Calculations on an In atom (bonded to 5 O; to 6 O without the defect; 2.55 Å from the defect) at interstitial H (charge +1; as a hydroxyl; nearest metals Zn at 2.3 Å, Zn at 2.4 Å, In at 2.5 Å, Ga at 2.7 Å and Ga at 3.4 Å) in reduced-density amorphous InGaZnO4 (ρ = 5.53 g cm⁻³) with HSE06 on r2SCAN geometries (remark: such values missed their lab check, which had only other elements; a learned potential made the glass) yield a quadrupole coupling C_Q of ¹¹⁵In of 110 MHz.